GGA-PBEsol predicts that SrMgIrO6 (P312) has a D(E) averaged from about 0.2 eV below to about 0.2 eV above E_F of 0.593 states/eV per atom, a Hill-averaged shear modulus G_H of 33.73 GPa, an E_VRH of 89.11 GPa, an elastic stiffness c11 of 149.7 GPa, an elastic stiffness c12 of 78.52 GPa and an elastic stiffness c13 of 57.48 GPa.